Computed values

formula	space group	functional	remark	heat of formation [eV atom⁻¹]	observed
GeSiO₄	Cmmm	DFT (LDA)	-	-2.59	-
Ni₄AlSi	P-6m2	SevenNet-l3i5 (machine-learned potential)	-	-0.53	-
H₂CdSiO₄	Pm	DFT-PBEsol	-	-1.67	-
hexagonal titanium diboride	-	DFT (r2SCAN)	-	-1.11	formation enthalpy -323.84 kJ/mol (AlB2 type, 298 K)
PbSiBi₂	R3m	DFT-PBE	doubtful: it includes the strain energy of another functional's geometry	0.33	-
Zr2S3Se	P3m1	PET-OMat-S+D3(BJ) (machine-learned potential)	-	-1.59	-
In₅N₂Sb₂As	C2	WC	doubtful: it includes the strain energy of another functional's geometry	0.07	-
HgCdSSe	R3m	DFT-PBE	doubtful: it includes the strain energy of another functional's geometry	-0.42	-
TaCrN₂	Imm2	PW91	-	-1.03	-
Bi₃N₅	Imm2	DFT (LDA)	-	1.13	-
MnRh3B2C2	P-6m2	PW91	doubtful: it includes the strain energy of another functional's geometry	0.10	-
In2GaAlO6	P-6m2	DFT (r2SCAN)	-	-2.26	-